r2SCAN+rVV10 run on otherwise clean 2×2-reconstructed InP(111)A, reaction Cl* + H* → HCl(g) (recombinative desorption) at two bonded surface atoms (In-Cl and P-H), 1.80 nm² slab cell finished: Bader partial charge of the reacting indium atom at the transition state = 0.96 e, Bader partial charge of the reacting phosphorus atom at the transition state = -0.79 e, Bader partial charge of the reacting hydrogen atom at the transition state = 0.26 e, Bader partial charge of the reacting chlorine atom at the transition state = -0.53 e